Relaxed structures from a DFT study of Ru substituting for Si at the coincidence interface of Si-terminated CoSi2(111) with β-Si3N4(0001)

They can include metastable forms and reference structures, such as a clean host or a free molecule. Learned potentials proposed many of the starting structures, and made any amorphous part.

A slab (Co20N32RuSi63), relaxed in r2SCAN with the first 26 atoms held:
116
Lattice="7.5171 0 0 -3.7586 6.51 0 0 0 38.84" pbc="T T F"
Si 0.153 2.648 15.513
N -0.004 4.341 15.516
Si -1.548 5.051 15.513
Si 1.383 5.323 15.513
N 2.367 0.247 15.559
N 6.115 1.93 15.559
N 2.783 4.335 15.559
N 0.917 2.176 16.954
N -2.339 4.626 16.954
N 1.41 6.22 16.954
Si 2.268 1.125 17.071
Si 5.404 1.406 17.071
N 3.755 2.171 17.07
Si 3.593 3.981 17.071
Si 0.194 2.171 18.574
Si -1.982 5.254 18.574
Si 1.775 5.597 18.574
Si 3.755 2.171 18.934
Co 1.993 0.845 19.334
Co 5.784 1.308 19.334
Co 3.487 4.359 19.334
Co -0.004 4.341 19.508
Si 7.513 0.001 20.088
Si 3.926 0.006 20.184
Si 1.795 3.105 20.184
Si 5.544 3.401 20.184
N -0.003 4.342 6.495
N 2.316 0.266 6.723
N 6.126 1.878 6.723
N 2.824 4.372 6.723
Si -0.029 2.671 6.977
Si -1.437 5.199 6.977
Si 1.456 5.155 6.976
Si 2.369 1.164 8.143
Si 5.321 1.475 8.143
Si 3.576 3.876 8.143
N 3.755 2.172 8.185
N 1.013 2.253 8.243
N -2.32 4.506 8.243
N 1.297 6.266 8.243
N 2.316 0.242 9.671
N 6.146 1.89 9.671
Si 0.179 2.628 9.723
N -0.003 4.342 9.678
N 2.804 4.383 9.671
Si -1.578 5.041 9.723
Si 1.39 5.356 9.722
Si 2.382 1.146 11.142
Si 5.329 1.495 11.142
N 3.755 2.171 11.146
Si 3.554 3.873 11.142
N 0.991 2.161 11.163
N -2.389 4.57 11.163
N 1.387 6.293 11.163
N 2.361 0.224 12.618
N 6.138 1.937 12.618
Si 0.192 2.638 12.617
N -0.004 4.341 12.607
N 2.766 4.352 12.618
Si -1.576 5.024 12.617
Si 1.374 5.362 12.617
Si 2.377 1.156 14.086
Si 5.323 1.484 14.086
N 0.975 2.151 14.074
N 3.755 2.171 14.098
Si 3.565 3.872 14.086
N -2.39 4.588 14.074
N 1.403 6.284 14.074
Si 1.886 1.031 21.673
Si 5.676 1.13 21.671
Si 3.698 4.361 21.672
Si -0.005 4.344 21.769
Co 3.808 0.012 22.445
Co 7.512 0.002 22.443
Co 1.855 3.205 22.443
Co 5.599 3.302 22.445
Si -0.037 2.17 23.228
Si 3.754 2.173 23.222
Si 1.892 5.399 23.227
Si -1.869 5.456 23.228
Si 3.763 0.007 24.757
Si 7.511 0.006 24.751
Si 1.869 3.251 24.756
Si 5.625 3.269 24.758
Co -0.015 2.177 25.516
Co 3.752 2.176 25.523
Co -1.88 5.439 25.517
Co 1.877 5.422 25.515
Si 1.867 1.093 26.292
Si 5.635 1.084 26.292
Si -0.006 4.347 26.322
Si 3.756 4.352 26.292
Si -0.009 2.173 27.808
Si 3.751 2.177 27.817
Si -1.885 5.433 27.809
Si 1.875 5.43 27.807
Co 1.87 1.091 28.604
Co 5.631 1.087 28.604
Co -0.007 4.345 28.628
Co 3.755 4.347 28.604
Si 3.751 0.011 29.373
Si 7.51 0.005 29.404
Si 1.879 3.257 29.374
Si 5.626 3.255 29.375
Si 1.895 1.105 30.907
Si 5.608 1.104 30.907
Si 3.753 4.32 30.908
Ru -0.006 4.346 30.968
Co 3.751 0.023 31.664
Co 7.51 0.007 31.696
Co 1.89 3.252 31.664
Co 5.615 3.251 31.665
Si -0.006 2.149 32.304
Si 3.752 2.174 32.316
Si -1.91 5.445 32.304
Si 1.897 5.445 32.304
